Calculated properties

HSE12s gives half-Heusler ErNiSb in F-43m ((110)-plane biaxial strain: +2%) a magnetization M of 1.0 μ_B/atom. DFT (LDA) predicts that Pt2VS6 in C2/m has a magnetization M of 0.1 μ_B/atom. DFT-PBEsol gives CoRh<sub>4</sub>Ru<sub>3</sub> in Amm2 a magnetization M of 0.0 μ_B/atom. DFT-PBEsol predicts that Mn<sub>2</sub>Pt<sub>3</sub>Zn in P-3m1 (constrained to the Mn<sub>2</sub>Co<sub>3</sub>Zn lattice) has a magnetization M of 1.1 μ_B/atom.